Computed values

Within DD-PBE0 on HSE06 geometries, a pair made of the hydrogen interstitial and titanium incorporated on the hafnium sublattice in ferroelectric orthorhombic hafnium dioxide (charge 0, spin 1/2, about C1 symmetry, nucleus: O with 1 H at 0.97 Å, 1 Ti at 2.15 Å and 2 Hf at 2.25 to 2.29 Å, 2.15 Å from the atom with the most spin) (remark: the electron may be partly the host's own) is found to have an isotropic ¹⁷O hyperfine coupling a of 2.86 MHz, an axial ¹⁷O hyperfine coupling b (A∥ = a + 2b) of -1.25 MHz, a quadrupole coupling eQVzz/h of ¹⁷O of -6.13 MHz and a net spin on the atom (in its Voronoi cell) of 0.008 electrons.